r2SCAN gives interstitial B at the coincidence interface of Si-terminated CoSi2(111) with β-Si3N4(0001) (one impurity atom per 0.49 nm², near-coincidence match of 4:1 surface cells, in-plane rotation 0°, misfit accommodated by straining Si3N4 -1.2% and -1.2%) (remark: this method missed its lab check; an idealized interface, with no sites tried inside the Si3N4; it's nearly two separate defects in one place; depends on the coverage, as the cell is narrow; the fracture surfaces are metastable) a Rice-Wang change in the work of separation per solute atom (negative if embrittling) (solute on the CoSi2 fracture surface) of -0.24 eV and a change in the work of separation per area (solute on the CoSi2 fracture surface) of -0.08 J/m².